Relaxed structures from a DFT study of Te on Sb's site at the Sb core of the 90° Shockley partial in GaSb (F-43m)

They can include metastable forms and reference structures, such as a clean host or a free molecule. Learned potentials proposed many of the starting structures, and made any amorphous part.

The defect in the dipole's cell (Ga288Sb287Te), relaxed in r2SCAN:
576
Lattice="21.2393 -21.3152 0.0118 23.7565 21.3152 -0.032 0 0 17.3492" pbc="T T T"
Sb 22.117 -18.206 0.008
Ga 24.593 -17.306 0.01
Sb 24.484 -14.649 0.008
Ga 19.475 -13.751 0.01
Ga 26.95 -13.714 0.004
Sb 11.873 -11.114 0.015
Sb 19.438 -11.09 0.009
Sb 26.916 -11.073 0.004
Ga 21.947 -10.207 0.008
Sb 29.422 -7.561 0.004
Sb 21.978 -7.549 0.012
Ga 16.977 -6.652 0.002
Ga 24.484 -6.656 0.01
Ga 31.911 -6.699 0.024
Ga 9.305 -6.625 0.013
Sb 31.936 -4.058 0.021
Sb 9.214 -3.957 0.016
Sb 17.1 -3.989 -0.001
Sb 24.596 -3.999 0.018
Ga 4.152 -3.103 0.013
Ga 19.652 -3.113 0.007
Ga 27.098 -3.094 0.008
Sb 20.004 -0.465 0.008
Sb 27.423 -0.45 0.004
Ga 1.241 0.452 0.028
Ga 22.518 0.452 -0.003
Sb 30.409 3.041 -0.002
Sb 22.852 3.1 0.006
Sb 38.34 3.057 -0.004
Sb 15.517 3.231 0.003
Ga 33.017 3.85 0.041
Ga 17.996 4.05 0.004
Ga 25.379 4.003 0.006
Ga 40.835 4.016 -0.021
Sb 33.084 6.561 0.007
Sb 18.068 6.683 0.005
Sb 25.5 6.663 0.003
Ga 28.021 7.546 0.008
Ga 35.609 7.5 -0.016
Ga 20.552 7.562 -0.001
Sb 20.576 10.21 -0.003
Sb 28.062 10.211 -0.002
Ga 15.608 11.05 0.014
Ga 23.063 11.106 -0.01
Ga 30.581 11.091 0.005
Sb 15.582 13.687 0.043
Sb 23.025 13.763 -0.018
Sb 30.557 13.763 -0.01
Ga 18.056 14.574 -0.024
Ga 25.518 14.655 -0.017
Sb 25.412 17.314 -0.027
Ga 20.406 18.179 -0.024
Sb 3.78 -0.446 0.095
Ga 8.599 0.432 0.078
Ga 34.432 -3.288 0.155
Ga 14.947 0.671 0.342
Sb 34.905 -0.707 0.626
Ga 12.657 0.661 1.343
Sb 37.568 -0.655 1.89
Sb 13.227 -3.863 2.005
Sb 11.874 3.153 2.027
Sb 30.623 -11.096 2.148
Ga 13.171 -6.554 2.094
Ga 37.996 -3.26 2.145
Ga 15.855 -3.049 2.147
Sb 31.008 -0.475 2.12
Ga 42.538 0.474 2.134
Ga 7.03 4.057 2.122
Ga 14.287 4.145 2.136
Sb 36.873 6.56 2.147
Ga 9.415 7.591 2.101
Sb 21.66 17.285 2.139
Ga 24.128 18.192 2.141
Sb 18.384 -18.194 2.168
Ga 20.873 -17.293 2.177
Sb 20.747 -14.64 2.175
Sb 28.185 -14.619 2.155
Ga 15.645 -13.803 2.174
Ga 23.24 -13.754 2.174
Sb 15.644 -11.113 2.169
Sb 23.197 -11.098 2.173
Ga 33.125 -10.285 2.162
Ga 10.619 -10.171 2.187
Ga 18.168 -10.213 2.18
Ga 25.686 -10.199 2.176
Sb 33.111 -7.662 2.167
Sb 10.634 -7.471 2.177
Sb 18.206 -7.539 2.189
Sb 25.711 -7.548 2.176
Ga 20.733 -6.662 2.183
Ga 28.205 -6.664 2.169
Sb 5.459 -3.969 2.19
Sb 20.855 -3.998 2.195
Sb 28.295 -4.01 2.172
Ga 23.38 -3.097 2.184
Ga 30.791 -3.136 2.195
Ga 7.967 -3.023 2.228
Sb 16.407 -0.432 2.248
Sb 23.676 -0.444 2.193
Ga 18.9 0.44 2.21
Ga 5.087 0.459 2.248
Ga 26.205 0.465 2.157
Sb 4.593 3.102 2.168
Sb 19.148 3.096 2.176
Sb 26.617 3.107 2.177
Ga 36.916 3.849 2.152
Ga 21.644 3.996 2.177
Ga 29.19 3.973 2.175
Sb 29.284 6.645 2.174
Sb 21.764 6.654 2.17
Sb 14.349 6.757 2.17
Ga 31.835 7.488 2.188
Ga 16.847 7.556 2.172
Ga 24.263 7.558 2.171
Sb 16.854 10.189 2.177
Sb 24.305 10.219 2.164
Sb 31.867 10.188 2.169
Ga 19.332 11.082 2.166
Ga 26.81 11.115 2.164
Sb 19.294 13.729 2.158
Sb 26.789 13.779 2.156
Ga 21.768 14.632 2.153
Ga 29.299 14.679 2.162
Sb 23.794 20.853 2.153
Ga 35.589 -6.822 2.256
Sb 35.56 -4.195 2.333
Sb 34.266 2.989 2.261
Sb 7.676 -0.359 2.414
Ga 33.473 0.432 2.542
Sb 12.669 -0.381 3.875
Ga 38.668 0.443 4.146
Ga 12.077 -2.978 4.228
Sb 41.242 -0.465 4.224
Ga 10.671 4.105 4.226
Sb 22.124 -18.202 4.345
Ga 24.601 -17.303 4.349
Sb 16.964 -14.654 4.337
Sb 24.476 -14.654 4.343
Ga 19.475 -13.763 4.341
Ga 26.955 -13.765 4.339
Sb 11.877 -11.112 4.349
Sb 19.442 -11.101 4.342
Sb 26.902 -11.119 4.339
Ga 29.385 -10.251 4.324
Ga 14.388 -10.164 4.327
Ga 21.95 -10.216 4.342
Sb 21.985 -7.556 4.345
Sb 29.376 -7.619 4.335
Sb 14.407 -7.469 4.303
Ga 31.876 -6.846 4.335
Ga 24.487 -6.656 4.343
Sb 31.867 -4.231 4.333
Sb 39.218 -4.071 4.335
Sb 24.603 -4 4.345
Ga 4.121 -3.118 4.347
Ga 27.107 -3.105 4.34
Sb 27.367 -0.45 4.339
Ga 29.865 0.433 4.29
Ga 1.257 0.461 4.327
Sb 15.435 3.101 4.282
Sb 22.86 3.104 4.349
Sb 38.315 3.086 4.298
Sb 8.201 3.226 4.325
Ga 17.924 3.975 4.338
Ga 25.385 4.01 4.342
Ga 40.835 4.001 4.295
Sb 18.037 6.629 4.338
Sb 10.652 6.735 4.256
Sb 25.511 6.674 4.339
Ga 20.526 7.527 4.337
Ga 35.62 7.501 4.327
Ga 13.127 7.597 4.339
Ga 28.035 7.566 4.335
Sb 13.117 10.219 4.342
Sb 20.562 10.181 4.33
Sb 28.086 10.239 4.33
Ga 23.049 11.089 4.333
Ga 30.612 11.138 4.329
Sb 23.016 13.747 4.323
Sb 30.622 13.829 4.323
Ga 18.055 14.596 4.332
Ga 25.506 14.64 4.322
Sb 25.391 17.298 4.312
Ga 20.412 18.197 4.297
Ga 16.953 -6.612 4.356
Ga 9.389 -6.504 4.354
Sb 17.041 -3.939 4.37
Sb 9.413 -3.792 4.358
Ga 19.613 -3.09 4.361
Sb 3.764 -0.457 4.351
Sb 19.965 -0.442 4.444
Ga 15.153 0.428 4.399
Ga 22.505 0.454 4.394
Sb 30.42 3.058 4.368
Ga 33.043 3.887 4.439
Sb 33.085 6.585 4.391
Ga 15.622 11.021 4.356
Sb 15.608 13.646 4.382
Ga 34.285 -3.302 4.495
Ga 8.789 0.66 4.686
Sb 33.782 -0.707 4.988
Ga 11.071 0.648 5.696
Sb 31.17 -0.662 6.306
Sb 37.698 -0.503 6.376
Ga 42.492 0.454 6.408
Sb 11.819 3.139 6.376
Ga 9.425 7.577 6.445
Sb 18.356 -18.207 6.503
Ga 20.853 -17.308 6.512
Sb 20.734 -14.651 6.515
Sb 28.183 -14.611 6.524
Ga 23.23 -13.767 6.515
Ga 15.699 -13.746 6.505
Sb 15.671 -11.075 6.492
Sb 23.186 -11.109 6.515
Sb 30.627 -11.102 6.491
Ga 33.116 -10.251 6.522
Ga 10.621 -10.173 6.519
Ga 18.192 -10.198 6.509
Ga 25.676 -10.216 6.507
Sb 25.696 -7.566 6.514
Sb 33.106 -7.626 6.529
Sb 10.633 -7.476 6.52
Sb 18.228 -7.535 6.507
Ga 20.752 -6.658 6.513
Ga 28.191 -6.704 6.508
Ga 13.168 -6.558 6.493
Sb 28.253 -4.06 6.515
Sb 5.432 -4.003 6.506
Sb 20.878 -4 6.513
Sb 13.215 -3.865 6.483
Ga 30.744 -3.263 6.487
Ga 37.964 -3.17 6.48
Ga 7.928 -3.051 6.506
Ga 23.405 -3.1 6.519
Sb 23.746 -0.451 6.538
Ga 26.256 0.475 6.53
Sb 4.591 3.117 6.509
Sb 19.122 3.088 6.516
Sb 26.613 3.12 6.518
Ga 14.303 4.005 6.468
Ga 21.632 3.985 6.513
Ga 29.166 4.001 6.508
Ga 37.034 3.982 6.506
Ga 7.04 4.069 6.521
Sb 21.756 6.647 6.509
Sb 14.326 6.655 6.491
Sb 29.277 6.667 6.511
Sb 36.947 6.651 6.491
Ga 16.819 7.51 6.506
Ga 24.26 7.546 6.507
Ga 31.814 7.54 6.529
Sb 16.848 10.148 6.517
Sb 24.301 10.207 6.501
Sb 31.858 10.222 6.508
Ga 19.327 11.056 6.497
Ga 26.807 11.097 6.5
Sb 19.302 13.704 6.486
Sb 26.777 13.76 6.491
Ga 21.766 14.641 6.487
Ga 29.284 14.65 6.487
Sb 21.66 17.3 6.472
Ga 24.132 18.206 6.478
Sb 23.803 20.869 6.457
Ga 35.6 -6.818 6.551
Sb 35.573 -4.191 6.591
Ga 15.808 -3.009 6.562
Sb 7.339 -0.434 6.613
Ga 18.668 0.447 6.604
Ga 4.861 0.455 6.556
Sb 34.515 3.054 6.596
Sb 16.065 -0.349 6.749
Ga 35.26 0.479 6.808
Sb 11.068 -0.413 8.206
Ga 38.896 0.419 8.53
Sb 14.444 -7.518 8.64
Sb 39.213 -4.099 8.628
Ga 11.714 -3.008 8.554
Sb 27.555 -0.455 8.63
Sb 41.388 -0.468 8.615
Ga 30.143 0.446 8.618
Sb 30.469 3.091 8.649
Ga 10.685 4.088 8.562
Sb 10.642 6.716 8.614
Ga 18.058 14.575 8.645
Sb 25.41 17.316 8.65
Ga 20.408 18.182 8.641
Sb 22.115 -18.206 8.684
Ga 24.592 -17.307 8.686
Sb 16.968 -14.642 8.68
Sb 24.483 -14.649 8.684
Ga 19.477 -13.751 8.686
Ga 26.95 -13.715 8.68
Sb 11.88 -11.102 8.691
Sb 19.442 -11.087 8.685
Sb 26.917 -11.073 8.679
Ga 14.403 -10.197 8.667
Ga 21.951 -10.205 8.685
Ga 29.409 -10.203 8.66
Sb 29.425 -7.559 8.678
Sb 21.986 -7.544 8.688
Ga 24.494 -6.652 8.687
Ga 31.919 -6.701 8.695
Ga 9.305 -6.624 8.69
Ga 16.982 -6.647 8.679
Sb 31.963 -4.054 8.693
Sb 9.214 -3.957 8.693
Sb 17.106 -3.985 8.676
Sb 24.615 -3.991 8.692
Ga 4.151 -3.103 8.688
Ga 19.658 -3.108 8.688
Ga 27.13 -3.097 8.69
Sb 20.019 -0.461 8.693
Ga 1.233 0.451 8.701
Ga 22.541 0.45 8.695
Sb 8.265 3.111 8.661
Sb 22.856 3.101 8.685
Sb 38.345 3.051 8.657
Sb 15.515 3.232 8.68
Ga 33.072 3.906 8.714
Ga 25.382 4.004 8.689
Ga 40.838 4.012 8.654
Ga 17.993 4.053 8.683
Sb 33.095 6.6 8.681
Sb 18.066 6.685 8.682
Sb 25.501 6.664 8.682
Ga 28.024 7.542 8.685
Ga 35.626 7.516 8.66
Ga 13.127 7.563 8.655
Ga 20.549 7.565 8.676
Sb 13.117 10.193 8.667
Sb 20.574 10.213 8.674
Sb 28.063 10.209 8.675
Ga 15.615 11.019 8.681
Ga 23.061 11.109 8.667
Ga 30.581 11.093 8.682
Sb 15.598 13.647 8.698
Sb 23.024 13.766 8.659
Sb 30.557 13.765 8.666
Ga 25.517 14.657 8.659
Ga 34.471 -3.289 8.798
Sb 3.774 -0.446 8.769
Ga 8.598 0.432 8.755
Ga 14.942 0.673 9.02
Sb 35.002 -0.701 9.18
Ga 12.654 0.662 10.019
Sb 37.606 -0.656 10.565
Sb 13.227 -3.863 10.68
Sb 11.872 3.153 10.703
Sb 18.38 -18.196 10.845
Sb 28.185 -14.616 10.831
Ga 15.65 -13.801 10.849
Ga 23.24 -13.752 10.85
Sb 15.648 -11.111 10.844
Sb 23.201 -11.095 10.849
Sb 30.621 -11.09 10.827
Ga 33.116 -10.264 10.846
Ga 28.217 -6.655 10.848
Ga 13.172 -6.554 10.77
Ga 38.007 -3.266 10.813
Ga 15.855 -3.048 10.822
Ga 26.338 0.448 10.842
Ga 42.518 0.469 10.803
Sb 4.592 3.104 10.844
Sb 26.642 3.102 10.845
Ga 36.933 3.844 10.822
Ga 7.029 4.059 10.798
Ga 14.285 4.146 10.812
Sb 29.296 6.633 10.845
Sb 36.881 6.557 10.821
Sb 21.763 6.656 10.845
Sb 14.348 6.757 10.847
Ga 9.414 7.596 10.779
Ga 24.262 7.559 10.847
Sb 24.304 10.221 10.84
Sb 31.867 10.193 10.847
Ga 19.329 11.088 10.841
Ga 26.81 11.114 10.839
Sb 19.289 13.735 10.834
Sb 26.788 13.779 10.832
Ga 21.764 14.637 10.828
Ga 29.297 14.679 10.838
Sb 21.653 17.29 10.813
Ga 24.122 18.195 10.815
Sb 23.781 20.855 10.825
Ga 20.87 -17.293 10.853
Sb 20.747 -14.64 10.851
Ga 10.621 -10.171 10.864
Ga 18.172 -10.209 10.856
Ga 25.691 -10.194 10.852
Sb 33.101 -7.635 10.861
Sb 10.635 -7.471 10.853
Sb 18.213 -7.535 10.865
Sb 25.722 -7.542 10.854
Ga 35.603 -6.872 10.897
Ga 20.742 -6.657 10.86
Sb 35.595 -4.261 10.949
Sb 5.456 -3.969 10.866
Sb 20.873 -3.993 10.87
Sb 28.319 -4 10.86
Ga 23.405 -3.092 10.864
Ga 30.822 -3.135 10.871
Ga 7.965 -3.023 10.903
Sb 31.086 -0.479 10.898
Sb 16.405 -0.432 10.922
Sb 23.764 -0.444 10.86
Ga 18.897 0.443 10.885
Ga 5.082 0.459 10.922
Sb 34.282 3.003 10.925
Sb 19.148 3.099 10.852
Ga 21.644 3.999 10.853
Ga 29.212 3.954 10.86
Ga 31.84 7.496 10.87
Ga 16.846 7.557 10.851
Sb 16.853 10.19 10.859
Ga 33.551 0.427 11.041
Sb 7.673 -0.358 11.089
Sb 12.666 -0.381 12.549
Ga 12.076 -2.978 12.902
Sb 41.247 -0.461 12.916
Ga 38.664 0.423 12.852
Ga 10.671 4.109 12.901
Sb 10.652 6.738 12.931
Sb 22.125 -18.199 13.021
Ga 24.602 -17.297 13.025
Sb 16.962 -14.66 13.013
Sb 24.482 -14.646 13.019
Ga 19.473 -13.763 13.017
Ga 26.961 -13.75 13.015
Sb 11.88 -11.119 13.025
Sb 19.444 -11.101 13.018
Sb 26.916 -11.1 13.016
Ga 14.388 -10.167 13.002
Ga 21.953 -10.213 13.018
Ga 29.399 -10.214 13.002
Sb 21.994 -7.553 13.02
Sb 29.406 -7.575 13.019
Sb 14.409 -7.471 12.977
Ga 31.895 -6.731 13.027
Ga 16.954 -6.612 13.03
Ga 24.498 -6.648 13.022
Ga 9.388 -6.505 13.03
Sb 39.213 -4.063 13.018
Sb 24.629 -3.993 13.024
Sb 17.044 -3.939 13.041
Sb 9.412 -3.793 13.032
Ga 4.117 -3.117 13.022
Ga 19.618 -3.089 13.03
Ga 27.139 -3.091 13.039
Sb 3.757 -0.456 13.024
Sb 27.49 -0.45 13.045
Ga 22.53 0.45 13.044
Ga 1.248 0.462 12.999
Sb 15.435 3.1 12.956
Sb 22.868 3.102 13.016
Sb 38.307 3.07 12.98
Sb 8.202 3.228 13
Ga 17.922 3.98 13.013
Ga 25.397 4.001 13.015
Ga 40.825 3.994 12.974
Sb 18.036 6.634 13.017
Sb 25.515 6.667 13.008
Ga 20.525 7.53 13.011
Ga 35.624 7.492 13.003
Ga 13.126 7.604 13.014
Ga 28.039 7.557 13.006
Sb 13.116 10.227 13.017
Sb 20.56 10.184 13.005
Sb 28.087 10.232 13.001
Ga 15.62 11.034 13.037
Ga 23.047 11.091 13.007
Ga 30.612 11.136 13.007
Sb 23.012 13.749 12.998
Sb 30.621 13.827 12.998
Ga 18.051 14.604 13.008
Ga 25.503 14.642 12.996
Sb 25.386 17.299 12.987
Ga 20.41 18.203 12.976
Sb 31.883 -4.097 13.071
Ga 34.366 -3.344 13.097
Te 34.763 -0.723 13.094
Sb 19.982 -0.442 13.103
Ga 15.15 0.427 13.071
Sb 30.427 3.044 13.058
Ga 33.023 3.877 13.101
Sb 33.091 6.577 13.065
Sb 15.601 13.66 13.063
Ga 30.045 0.384 13.193
Ga 8.789 0.661 13.361
Ga 11.071 0.65 14.369
Sb 11.819 3.14 15.049
Sb 37.72 -0.488 15.129
Ga 42.498 0.454 15.095
Ga 14.304 4.005 15.141
Ga 9.427 7.585 15.119
Sb 23.807 20.87 15.139
Sb 18.355 -18.206 15.18
Ga 20.852 -17.306 15.187
Sb 20.737 -14.648 15.19
Sb 28.186 -14.606 15.198
Ga 15.683 -13.765 15.18
Ga 23.234 -13.759 15.189
Sb 15.663 -11.088 15.167
Sb 23.194 -11.101 15.189
Sb 30.631 -11.092 15.164
Ga 10.62 -10.178 15.192
Ga 18.185 -10.206 15.183
Ga 25.685 -10.197 15.182
Ga 33.116 -10.231 15.192
Sb 33.106 -7.602 15.202
Sb 10.633 -7.479 15.194
Sb 18.224 -7.541 15.18
Sb 25.717 -7.545 15.191
Ga 35.594 -6.779 15.233
Ga 20.748 -6.661 15.185
Ga 28.212 -6.654 15.19
Ga 13.167 -6.56 15.167
Sb 5.431 -4.003 15.179
Sb 20.876 -4.003 15.183
Sb 28.316 -4.007 15.209
Sb 13.215 -3.866 15.156
Ga 37.978 -3.15 15.175
Ga 7.927 -3.051 15.179
Ga 23.403 -3.102 15.187
Ga 15.808 -3.011 15.233
Ga 30.774 -3.02 15.224
Sb 23.74 -0.453 15.196
Sb 31.469 -0.487 15.244
Ga 4.86 0.456 15.227
Ga 26.249 0.463 15.184
Sb 4.593 3.119 15.183
Sb 19.124 3.087 15.186
Sb 26.618 3.112 15.19
Ga 36.998 3.936 15.184
Ga 21.635 3.982 15.18
Ga 29.172 4.002 15.198
Ga 7.042 4.073 15.195
Sb 21.758 6.645 15.179
Sb 36.93 6.618 15.171
Sb 14.328 6.655 15.161
Sb 29.275 6.666 15.186
Ga 16.817 7.521 15.185
Ga 24.262 7.543 15.176
Ga 31.815 7.527 15.206
Sb 16.843 10.163 15.201
Sb 24.302 10.205 15.172
Sb 31.859 10.213 15.183
Ga 19.325 11.059 15.173
Ga 26.807 11.094 15.17
Sb 19.297 13.707 15.162
Sb 26.777 13.758 15.162
Ga 21.763 14.642 15.164
Ga 29.284 14.65 15.161
Sb 21.656 17.302 15.151
Ga 24.128 18.206 15.155
Sb 35.575 -4.146 15.283
Sb 7.338 -0.434 15.286
Ga 18.671 0.446 15.263
Sb 34.462 3.001 15.257
Sb 16.067 -0.35 15.416
Ga 35.194 0.423 15.512
Sb 11.069 -0.413 16.88
Ga 11.715 -3.008 17.227
Ga 29.965 0.387 17.196
Ga 10.687 4.089 17.235
Ga 14.395 -10.205 17.339
Ga 29.407 -10.204 17.334
Sb 14.44 -7.524 17.313
Sb 39.211 -4.102 17.317
Sb 41.401 -0.469 17.307
Ga 38.923 0.438 17.256
Sb 8.266 3.111 17.333
Sb 10.645 6.718 17.285
Ga 13.13 7.562 17.324
Sb 13.12 10.191 17.329
Sb 16.966 -14.641 17.354
